DFT results

formula & space group & system & functional & volume [Å³ per atom] \\
\hline
Ti₆C₂O & P4₂/mnm, no. 136 & - & CHGNet 0.3.0 (machine-learned potential) & 13 \\
Mo2SnSe6 & Cm & -0.8% biaxial strain in the (001) plane & rev-vdW-DF2 & 22 \\
C₃H₃BrN₂O₃ & P2₁/m, no. 11 & under biaxial strain of +1% in the (100) plane & HSE06+D3 & 12 \\
FeCo₄Zn₂Sn & P4/mmm, no. 123 & - & DFT-LDA & 12 \\
Pd2CuIn4 & C2/m & at 1 GPa & SG4 & 19 \\
Cu₂HgSnS₂Se₂ & C2, no. 5 & - & PET-OMAD-S (machine-learned potential) & 22 \\
FeRhNi₄ & Amm2, no. 38 & under biaxial strain of +2% in the (001) plane & DFT (PBEsol) & 11 \\
Pb₄CdTe₅ & I4/mmm, no. 139 & under biaxial strain of -2% in the (001) plane & PET-OMAD-S (machine-learned potential) & 31 \\
Cd3SnSSe3 & Cm & - & MACE-MPA-0 (machine-learned potential) & 24 \\
NiAgAl4 & P3m1 & - & DFT (PBEsol) & 15 \\
PbTl₂Se₂O₈ & R3̄m, no. 166 & - & r2SCAN+rVV10 & 16 \\
Pb₃CdTe₄ & R3̄m, no. 166 & - & r2SCAN meta-GGA & 33 \\
C₃H₂₀N₄S₁₀ & Fmm2, no. 42 & - & HSE06+D3 & 14 \\
BSc₃N₄ & Imm2, no. 44 & - & revTPSS & 12 \\
Ta₄Au & Fmmm, no. 69 & under biaxial strain of -0.8% in the (001) plane & MACE-MPA-0 (machine-learned potential) & 18 \\
La₄CoNi₃O₁₀ & P1̄, no. 2 & - & PET-OMat-S (machine-learned potential) & 13 \\
CsAgAu₂Se₂ & C2/c, no. 15 & - & HSE06 hybrid DFT & 35 \\
NbV2C & Cmcm & - & DFT (PBEsol) & 12 \\
Ga₄N₃P & R3m, no. 160 & under 2 GPa pressure & GFN1-xTB (tight binding) & 15 \\
InAlB2P4 & I-42m & - & HSE06 hybrid DFT & 17 \\
Cd₃S₂Te & Cc, no. 9 & - & HSE06 hybrid DFT & 28 \\
InGa₃P₃Sb & P3m1, no. 156 & - & DFT (PBEsol) & 23 \\
Rb₂Al₂PbSn & P4mm, no. 99 & - & vdW-DF-C09 & 32 \\
Ta5Nb3 & P4/mmm & - & DFT (PBEsol) & 18 \\
YbNi₂As₂ & I4/mmm, no. 139 & under biaxial strain of -1% in the (100) plane & r2SCAN meta-GGA & 16 \\
BaRh₃Zn₂ & P6/mmm, no. 191 & - & HSE06 hybrid DFT & 18 \\
Fe₂NiPd & P4/nmm, no. 129 & - & PET-OMat-S (machine-learned potential) & 13 \\
Fe₂Ni₉As & P4/mmm, no. 123 & under 5 GPa pressure & DFT (PBEsol) & 11 \\
Co2Ni2AgAl5 & P2/m & at 6 GPa & DFT (PBEsol) & 12 \\
Hg₂Cd₆S₇Se & P3m1, no. 156 & under biaxial strain of +1% in the (112̄0) plane & DFT (PBEsol) & 26 \\
GeSiC & Ima2 & at 3 GPa & DFT (PBEsol) & 13 \\
CI₃F₃Si & C2/m, no. 12 & under 1.5 GPa pressure & rVV10 & 25 \\